Calculated properties

compound  space group  system  method  result
Hf₃Si₂  P4/mbm, no. 127  Ir incorporated on the Si sublattice, substitution level 1/12  rev-vdW-DF2  electronic density of states near the Fermi level (within about 0.4 eV) 0.703 states/eV per atom
Rh₅V₃  Amm2, no. 38  -  HSE06  calculated electronic band gap 0.00 eV